With r²SCAN, we obtain for orthorhombic Ni2H (Pnnm) a modulus of elasticity in shear of 71 GPa and an E-modulus of 192 GPa.
With r2SCAN+rVV10, we obtain for Li8InGa7Te16 (P-4) a modulus of elasticity in shear of 14 GPa and an E-modulus of 36 GPa.
Calculations on tetragonal stannic selenide (SnSe2) (P42/nmc) with r2SCAN+rVV10 yield a modulus of elasticity in shear of 13 GPa and an E-modulus of 34 GPa.
With r²SCAN, we obtain for orthorhombic Cr2RuB12 (Pnnm) a modulus of elasticity in shear of 246 GPa and an E-modulus of 565 GPa.